[r²SCAN+rVV10 shifted to the HSE06 gap] Ba4WN4Cl2 in P2_1/m: long-wavelength index of refraction = 2.08, optical dielectric constant = 4.31, RI at 589 nm = 2.16, long-wavelength birefringence = 0.035, 589 nm birefringence = 0.044, reciprocal dispersive power = 18
[r²SCAN+U+rVV10 shifted to the HSE06 gap] TlMnInCl4 in P21/m: long-wavelength index of refraction = 1.99, optical dielectric constant = 3.97, RI at 589 nm = 2.06, long-wavelength birefringence = 0.074, 589 nm birefringence = 0.083, reciprocal dispersive power = 19
[r²SCAN shifted to the HSE06 gap] Nd2ZrSe5 in Pnma: long-wavelength index of refraction = 3.03, optical dielectric constant = 9.19, RI at 589 nm = 3.53, long-wavelength birefringence = 0.098, 589 nm birefringence = 0.219, direct-transition absorption onset at α = 1 × 10⁴ cm⁻¹ = 1.92 eV
[r²SCAN shifted to the HSE06 gap] CsWO2F3 in Imma: long-wavelength index of refraction = 1.65, optical dielectric constant = 2.72, RI at 589 nm = 1.67, long-wavelength birefringence = 0.188, 589 nm birefringence = 0.205, reciprocal dispersive power = 46